(001) tetragonal Cr2As surface (space group P4/nmm), 18.7 Å film; PBEsol+DMFT; max. long-lived d moment (PM state) 2.051 Bohr magnetons; maximum short-time (τ = 0) d-shell moment 2.730 Bohr magnetons
cubic CoNbSi (space group F-43m); PBEsol+DMFT; max. long-lived d moment (PM state) 0.037 Bohr magnetons; maximum short-time (τ = 0) d-shell moment 1.716 Bohr magnetons
tetragonal GaAlRh4FeAg (space group I-4m2); PBEsol+DMFT; max. long-lived d moment (PM state) 2.963 Bohr magnetons; maximum short-time (τ = 0) d-shell moment 3.103 Bohr magnetons
rhombohedral TiBaH4 (space group R-3m); PBEsol+DMFT; max. long-lived d moment (PM state) 0.689 Bohr magnetons; maximum short-time (τ = 0) d-shell moment 1.780 Bohr magnetons; mass enhancement m*/m 1.655
trigonal CrW2S4Se2 (space group P3m1); PBEsol+DMFT; max. long-lived d moment (PM state) 0.065 Bohr magnetons; maximum short-time (τ = 0) d-shell moment 2.018 Bohr magnetons
cubic V4ZrHf (space group F-43m); PBEsol+DMFT; max. long-lived d moment (PM state) 0.404 Bohr magnetons; maximum short-time (τ = 0) d-shell moment 1.937 Bohr magnetons
monoclinic Ni2Co5Ru3 (space group Cm); PBEsol+DMFT; max. long-lived d moment (PM state) 0.674 Bohr magnetons; maximum short-time (τ = 0) d-shell moment 1.599 Bohr magnetons; mass enhancement m*/m 1.795
V3Te2 (space group Fmmm); PBEsol+DMFT; max. long-lived d moment (PM state) 0.226 Bohr magnetons; maximum short-time (τ = 0) d-shell moment 1.939 Bohr magnetons; mass enhancement m*/m 1.305